Computed values

gas-phase electron-impact dissociative ionization MoF2(OH) + e⁻ → F⁺ + MoF(OH) + 2e⁻ by ωB97M-V//ωB97X-D3(BJ) (remark: not checked against measurements) => thermochemical threshold energy at 0 K 22.94 eV
the gas-phase dissociative ionization e⁻ + (CH2SiH2)3 → C3H11Si3⁺ (SMILES [CH]1[SiH2]C[SiH2]C[SiH2]1) (rearranged) + H + 2 e⁻, parent molecule: 1,3,5-trisilacyclohexane by ωB97M-V//ωB97X-D3(BJ) (remark: not checked against measurements) => thermochemical threshold energy at 0 K 9.98 eV